{"formula": "OH-terminated α-cristobalite SiO2(101) with 4.9 single Si-OH groups per nm²", "case": "band of the skeletal bend at N bonded to two C and Hf (mixed with the Hf-N stretch of N bonded to two C and Hf; rock of CH3 bonded to N; one mode per cell) at the reacting site before the step O-Hf(C5H5)(NMe2)2* → O-HfH(C5H5)(NMe2)* + MeN=CH2 (earlier: HfCp(NMe2)3 binds at O-H and loses NMe2 as HNMe2), supercell cross-section 1.6 nm²", "xc": "PBEsol", "remark": "such values missed their lab check in r2SCAN+rVV10", "harmonic frequency [1/cm]": 462}
{"formula": "otherwise H-terminated Si(001)-2×1", "case": "band of the symmetric Si-H stretch of SiH2 bonded to Ge and Si (one mode per cell) at the reacting site after the step Si2H6(g) → Si2H5* + H* (at the two atoms of one dimer (bare Si and bare Ge)), supercell cross-section 2.4 nm²", "xc": "rev-vdW-DF2", "remark": "the product may have lower forms", "harmonic frequency [1/cm]": 2104}
{"formula": "β-Si3N4(0001) with 6.0 NH2 and 6.0 NH per nm²", "case": "gain peak (mostly the antisymmetric N-H stretch of weakly hydrogen-bonded NH2 bonded to Si) in the infrared difference spectrum (after less before, reacting groups only, field normal to the surface, 20 cm-1 line width) of the step N-H* + Hf(MeCp)2Me(OMe) → N-Hf(MeCp)2(OMe)* + CH4, 1.5 nm² cell", "xc": "r²SCAN+rVV10", "remark": "such values missed their lab check in r2SCAN+rVV10; the product may have lower forms", "harmonic frequency [1/cm]": 3595}
{"formula": "hydroxylated (-111)-oriented monoclinic HfO2 surface with 2.3 × 10¹⁴ terminal and 2.3 × 10¹⁴ bridging OH per cm²", "case": "loss peak (mostly the O-H stretch of hydrogen-bonded OH bonded to two Hf) in the infrared difference spectrum (after less before, reacting groups only, field normal to the surface, 20 cm-1 line width) of the step OH* + EtSH → SEt* + H2O, supercell cross-section 1.3 nm²", "xc": "r²SCAN+rVV10", "remark": "such values missed their lab check in r2SCAN+rVV10; the product may have lower forms", "harmonic frequency [1/cm]": 3111}